Calculated properties

Calculations on LiCdBi [Pnma] with r2SCAN+D4 yield an atomic volume of 25.3 Å3/atom.

Calculations on ScV2Ge [#86] with r2SCAN meta-GGA yield a computed band-gap energy of 0.00 eV.

Calculations on Ni2TiTe3 [#11] with r2SCAN+rVV10 yield a magnetization M of 0.00 Bohr magnetons per atom.

With r2SCAN+U, we obtain for MgW2O6 [#31] an energy gain of the lowest magnetic state found (collinear or noncollinear) over the trial's own order of 0.0 meV per magnetic atom, an energy gain of noncollinear order at fixed geometry of 0.0 meV per magnetic atom, an energy gain of noncollinear order over the lowest collinear state of 0.0 meV per magnetic atom, a stabilisation energy of non-coplanar magnetic order with respect to the lowest-energy planar or collinear order of 0.0 meV per magnetic atom, a μ₀M (noncollinearity allowed) of 0.00 T and a net magnetisation per magnetic atom with non-collinear spins allowed of 0.00 μB.

Calculations on Cu2CrV3S8 [#166] with r2SCAN+rVV10 yield a formation enthalpy of -0.99 eV atom⁻¹.

With r2SCAN meta-GGA, we obtain for NbIn5 [#63] (treated as non-magnetic) an atomic volume of 24.8 Å3/atom.

Calculations on NaBi2SbO6 [#60] with r2SCAN+rVV10 yield a formation enthalpy of -1.59 eV atom⁻¹.

With r2SCAN meta-GGA, we obtain for Nb6Mn6Ge3SiBAs [#143] an atomic volume of 14.6 Å3/atom.